Computed values

## alpha-LiAlO2, +2.4% axial strain in the [1-100] direction
DFT-PBE results
remark: without LO-TO splitting
highest zone-center phonon: 693 cm⁻¹